Q: What does r2SCAN+D3(BJ) give for Pt₂VS₆ (C2/m) (remark: doubtful: the run may have ended in a false, metastable or unconverged electronic or spin state)?
A: The lowest zone-centre optic mode frequency (negative when imaginary) is -459.7 1/cm.

Task: estimate the MACE-MPA-0 (machine-learned potential) result for Mg2ScCu (F-43m).
Answer: lowest zone-centre optic mode frequency (negative when imaginary) 99.09 1/cm